Simulation summary

Li5AlO4 in P2/m by SevenNet-l3i5 (machine-learned potential) -> B$_{0}$ 105 GPa
L12 FePd3 in Pm-3m, at 2.5 GPa by MEAM (force field) -> mean atomic volume 14.0 Å3/atom
AlGe$_{2}$La in P-3m1 by DFT (r2SCAN) -> mean atomic volume 23.1 Å3/atom
AuInAg2 in P4/mmm by PET-OMat-S (machine-learned potential) -> VRH shear modulus G 11.71 GPa, Hill-averaged Young's modulus 33.29 GPa, C$_{11}$ 87.55 GPa, C$_{12}$ 60.35 GPa, C$_{13}$ 67.56 GPa, C$_{33}$ 71.19 GPa
AlSSbZn in R3m by DFT (r2SCAN) (remark: doubtful: the gap is so narrow that the bands may be inverted) -> effective mass of electrons 0.16 m_0
Al$_{2}$As$_{4}$Ca$_{3}$ in C2/c, +1.2% biaxial strain in the (010) plane by DFT (PBEsol) -> total energy per atom referenced to zero strain 2.282 meV per atom, average in-plane stress (σ$_{xx}$ + σ$_{yy}$)/2 (tensile > 0) 1.250 GPa
SrBi2S4 in R-3m by r2SCAN+rVV10 -> hole eff. mass (directional harmonic avg.) 0.934 m_0
tetragonal OPb, -3% uniaxial strain along [001] by DD-PBE0 -> computed electronic band gap 1.91 eV; vs observed: unstrained OPb (α, P4/nmm): band gap 1.96 eV (direct)
Al$_{3}$AsBi$_{4}$In$_{2}$ in R3m by hybrid DFT (HSE06) -> mean atomic volume 32.5 Å3/atom
In$_{2}$LiSbTe$_{2}$ in I-4m2, +1.5% biaxial strain in the (110) plane by DFT (PBEsol) -> computed electronic band gap 0.31 eV
HfSSe in P3m1 by GW (G₀W₀@r2SCAN) -> computed lowest direct bandgap 2.086 eV
BiOsPd in F-43m by DFT (PBEsol) -> electronic density of states near the Fermi level (within about 0.2 eV) 0.587 states/eV per atom, mean Fermi speed 5.684 10⁵ m/s
As$_{2}$B$_{3}$N in Cmc2$_{1}$ by PET-OMAD-S (machine-learned potential) -> formation energy from the elements -0.16 eV/atom
AgGeZn in F-43m by rev-vdW-DF2 -> formation energy from the elements 0.17 eV/atom
SeSnZn in P3m1 by DFT (r2SCAN) -> formation energy from the elements -0.18 eV/atom
15R-SiC in R3m by hybrid DFT (HSE06) -> min. optical phonon freq. at Γ (imag. as negative) 169.7 cm-1
AuC$_{2}$Hf$_{4}$Si in P-6m2 by HISS -> computed electronic band gap 0.00 eV
Be$_{3}$Cd$_{2}$S$_{7}$Zn$_{2}$ in R3m, on the lattice of Be3Cd2Zn2Se7 by DFT (r2SCAN) -> average nearest-neighbor distance 2.320 Å, average distance from the S site to its first coordination shell 2.394 Å
Cl$_{6}$Na$_{2}$Zr in R-3 by HISS+SOC -> computed lowest direct bandgap 5.727 eV
PtRh$_{2}$W$_{3}$ in P4/mmm by SevenNet-0 (machine-learned potential) -> mean atomic volume 15.3 Å3/atom
AsPS$_{6}$Sr$_{2}$ in R3 by rVV10 -> B$_{0}$ 26 GPa
Fe$_{3}$Si$_{2}$W in P4/mmm, -0.75% uniaxial strain along [100] by revTPSS -> computed electronic band gap 0.00 eV
AgBr$_{2}$Cs in R-3m by DFT (PBEsol) -> low-frequency dielectric constant 9.2
Br$_{4}$I$_{2}$InNaSr$_{2}$ in P1, at 1 GPa by DFT (PBEsol) -> mean atomic volume 36.0 Å3/atom